{"formula": "h-BN", "sg": "P63/mmc", "case": "Mg on B's site next to Si on B's site, at the measured lattice, charge +1, spin 1/2, about C1 symmetry, nucleus: B with 3 N at 1.44 to 1.45 Å, 1.44 Å from the atom with the most spin", "xc": "PBEsol on HSE06 geometries", "¹¹B Fermi contact term A_iso [MHz]": -9.56, "b(¹¹B) (A∥ = a + 2b) [MHz]": 4.02, "e²qQ/h for ¹¹B [MHz]": 3.39, "site spin magnetisation (Voronoi-cell integration) [electrons]": 0.010}